Simulation summary

formula  space group  theory  plasma energy (minimum over polarisation directions) [eV]  ratio of the two largest principal plasma energies (smaller/larger)  solar absorptivity of a planar surface [%]  light transmittance τ_v of a layer of thickness 10 nm under daylight illumination [%]  plasmonic quality factor −ε_1/ε_2 at 633 nm  reflectance at 633 nm [%]
Ba2SnSbO6  P4/mmm, #123  r2SCAN+rVV10  0.27  1  61  66  0.00  11